DFT results

| Compound | Space group | System | Theory | Maximum local spin moment [Bohr magnetons] |
|---|---|---|---|---|
| NiFe | - | (110) film, about 9 Å thick ({100} on the underlying cubic axes), with Ru for the outermost Fe | PW91 | 2.756 |
| Li5VP2O9 | No. 140 | - | r2SCAN meta-GGA | 1.889 |